monoclinic La11Co4Ge6 (C2/m)
functional: r2SCAN meta-GGA
magnetic moment per atom: 0.09 μB per atom

ScVFe (Imma)
functional: r2SCAN meta-GGA
magnetic moment per atom: 0.03 μB per atom